Calculated properties

| formula | symmetry | case | method | remark | result |
|---|---|---|---|---|---|
| In2Al3Ga5N10 | Pm | - | DFT-PBEsol | - | density ρ 6.836 g/cm^3; avg. NN distance rNN 2.107 Å; cell length a 5.216 Å; lattice constant b 3.010 Å; lattice constant c 12.49 Å; cell angle beta (conventional cell) 98.02 ° |
| infinite-layer CaCuO2 | - | neutral V_Ca center, supercell size: 32 atoms, reference: pure elements | AM05 | doubtful: it includes the strain energy of another functional's geometry | formation enthalpy 7.89 eV |
| NiPt | - | (110) surface slab, ≈12-Å-thick layer, film plane {100} in the underlying cubic frame | DFT-PBEsol | - | N(E) within ~0.2 eV of EF 1.564 states/eV per atom; spin polarisation near the Fermi level -57.43 %; largest local magnetic moment (spin contribution) 0.849 Bohr magnetons |
| cubic Co4Al3Fe | Im-3m | Mo_Fe center, 1 out of 4 | DFT (LDA) | - | N(E) within ~0.4 eV of EF 0.653 states/eV per atom; spin polarisation near the Fermi level 2.55 %; net magnetic moment of the simulation cell (spin only) 17.88 Bohr magnetons; largest local magnetic moment (spin contribution) 2.659 Bohr magnetons |